Simulation summary

When the reaction Mo(CH2CHCH2)Cp(CO)2* → Mo(CH2CHCH)Cp(CO)2* + H* on Mo(110) precovered with 2.9 CH2CHCH2 per nm² (1.75 nm² cell) is calculated with harmonic transition-state theory on optB88-vdW//rev-vdW-DF2 (remark: the same calculation in rev-vdW-DF2 missed its lab check on clean surfaces' barriers; the layer rearranges into a higher form than its reference, and a lower one may exist; an adsorbed state may be short-lived; the search may have missed a lower arrangement of the layer; only an estimate, as no saddle converged; may be too fast, as any rise to the separated fragments isn't counted), the base-10 logarithm of the forward reaction rate constant in s⁻¹ at 200 °C is 10.3, the base-10 logarithm of the forward reaction rate constant in s⁻¹ at 300 °C is 10.8 and the base-10 logarithm of the forward reaction rate constant in s⁻¹ at 400 °C is 11.1.